Computed values

[DD-PBE0 on HSE06 geometries] wurtzite GaN in P63mc, Ge on Ga's site next to Mn on Ga's site, charge 0, spin 5/2, about C1 symmetry, nucleus: Ga with 4 N at 1.90 to 1.96 Å, 3.18 Å from the atom with the most spin: ⁶⁹Ga quadrupole coupling constant = -12.1 MHz, Voronoi atomic spin population ρ = 0.011 electrons
[r2SCAN on HSE06 geometries] beta-Ga2O3 in C2/m, Sn at the Ga position neighboring Li at the Ga position, charge +1, spin 1, on the Ga site with 4 O at a mean 1.84 Å and the Ga site with 6 O at a mean 2.00 Å, about Cs symmetry, nucleus: Ga with 6 O at 1.93 to 2.07 Å, 2.01 Å from the atom with the most spin, mean of 2 alike: ⁶⁹Ga quadrupole coupling constant = 10.6 MHz, Voronoi atomic spin population ρ = -0.007 electrons